Simulation summary

Within PBEsol on r2SCAN geometries, an extra La atom in borosilicate glass with four B to 15 Si (charge +3, Fermi level at mid-gap, mean over cells' lowest sites) (remark: not checked against measurements; the glass is a bond-switching model) is found to have a solution energy (against bulk La) of 0.93 eV and a solution energy (against a free La atom) of -3.81 eV.
the reaction Ru(cod)(CO)3* → Ru(cyclo[CCH2CH2CHCHCH2CH2CH])(CO)3* + H* on Ru(0001) precovered with 10.1 H per nm² (1.59 nm² cell, cod: 1,5-cyclooctadiene) was studied in harmonic transition-state theory on r2SCAN+rVV10//rev-vdW-DF2 (remark: the same calculation in rev-vdW-DF2 missed its lab check on clean surfaces' barriers; the barrier may be far too high, as the path may not begin at the reactant's lowest pose; the search may have missed a lower arrangement of the layer; only an estimate, as no saddle converged; may be too fast, as any rise to the separated fragments isn't counted), where its log10 of the reaction probability per collision from the gas (300 °C, if the layer doesn't block it) equals 0.0.
Within RPBE at r2SCAN's lattice, a S_C-Va_Si pair in 4H-SiC (space group P6_3mc, No. 186) (4H structure, net charge -2, Cs-symmetric geometry) is found to have a mean distance from S to 3 Si neighbours (for the defect's S) of 2.189 Å.
Randomly placed Cu atoms on Co sites in CoSi2 (space group Fm-3m) (5.8 per 100 lattice sites, or 17% of the Co sites) was studied in DFT (PBEsol), where its shortest distance from Cu to the nearest Cu equals 3.75 Å, its shortest distance from Cu to the nearest Co equals 3.74 Å, its shortest distance from Cu to the nearest Si equals 2.32 Å, its shortest distance from Co to the nearest Co equals 3.74 Å, its shortest distance from Co to the nearest Si equals 2.22 Å and its shortest distance from Si to the nearest Si equals 2.58 Å.
A surface O atom (bonded to Si, and to Sn of the adsorbate; accepting an H bond from O; 0.4 Å below the adsorbate-free surface's top heavy atom) beside the adsorbed product of the step O-H* + Sn(NMe2)4 → O-Sn(NMe2)3* + HNMe2 on a-SiO2 functionalized with OH at 4.1 groups/nm² (coverage = 0.69/nm2) was studied in HSE06 ΔSCF on r2SCAN+rVV10 geometries (remark: its lab check passed, but had no case like this; one small patch, and a learned potential made the glass; the surface is metastable, as it has a lower form; the product may have lower forms), where its core-level O 1s binding energy (from the vacuum level of the adsorbate-free surface, calibrated to one measured line) equals 537.34 eV and its core-level O 1s binding-energy shift (relative to the substrate's own line) equals -0.83 eV.
A C_i-Va_Al pair in Al5Mo (space group R-3c, No. 167) (vacancy on the 18e Al site, in a hole beside the vacant site) was studied in DFT (r2SCAN), where its relaxation volume (192-site supercell) equals 3.5 Å³, its distance from the defect atom to the nearest Al atom equals 1.96 Å and its distance from the C defect atom to the center of the vacant site equals 2.03 Å.
Within LC-ωPBE-D3(BJ)/SMD//B3LYP-D4, the aqueous reaction with reactants SiF3(CH2SiH3) and NH2OH and products SiH3(CH3) and SiF3(ONH2) (in pure water, 1 M undissociated molecules, continuum solvation only) (remark: checked against only a few measurements) is found to have a Gibbs energy of reaction at 25 °C of -54.2 kJ/mol.
Within hybrid DFT (HSE06), V_O defect in the interface region of a-La2O3 on a-HfO2 (layer: amorphous HfO2, distance from interface 2: 3.2 Å, bonded atoms: 3 Hf) (remark: one site in one model; not converged with the cell's size; a lower structure may be missing; this method missed its lab check; includes rebonding) is found to have a mass-weighted displacement ΔQ between the charge states (+2/0) of 19.3 amu^½ Å.
the reaction MoH2Cp2* + H* → MoHCp2* + H2* on Mo/N-terminated β-Mo2N(001) was studied in RPBE//rev-vdW-DF2 (remark: this method puts whole depositions too far uphill; an adsorbate's ring lies on the surface, and has nearly left its metal), where its reaction energy (each species adsorbed separately) equals 0.60 eV.
Within optB88-vdW on rev-vdW-DF2 geometries, an ordered monolayer of the phosphonic acid C10H6F17O3P (R-PO(OH)2 → RPO3H* + H*, R = 1H,1H,2H,2H-perfluorodecyl, H* on a surface anion) on clean rutile TiO2(110) slab (2.09 molecules/nm², 2 per cell) (remark: this kind of calculation missed its lab check; sensitive to the slab's thickness; such changes were mostly too negative) is found to have a change in work function on coating (the step in the vacuum level, with no band bending) of -0.07 eV.
One impact of a neutral 75 eV Ar atom on Si(100)-(2×1), with one F on each dimer atom (incident along the normal, aimed at a point 0.1 Å from the highest atom, which is F, on a line that passes 0.11 Å from F 1.5 Å above the top and 0.60 Å from Si at the top, slab at 0 K, depths below the host's highest atom, negative above it) was studied in r2SCAN molecular dynamics (remark: one trajectory, not a mean), where its kinetic energy of the slab (at 0.7 fs) equals 0.00 eV, its kinetic energy of the slab (at 4.1 fs) equals 0.00 eV, its kinetic energy of the slab (at 7.5 fs) equals 0.03 eV, its kinetic energy of the slab (at 11.1 fs) equals 1.61 eV, its kinetic energy of the slab (at 14.5 fs) equals 16.18 eV and its kinetic energy of the slab (at 16.4 fs) equals 28.74 eV.
Within rev-vdW-DF2//r2SCAN+rVV10, the reaction H(surface) + HF(g) → F(surface) + H2(g) on diamond(100)-(2×1), with one H on each dimer atom, after replacing 1.0 H per nm² by F (1.01 nm^2 surface supercell) (remark: r2SCAN+rVV10 missed its lab check on metals) is found to have a mean reaction energy (from zero up to this coverage) of 0.63 eV.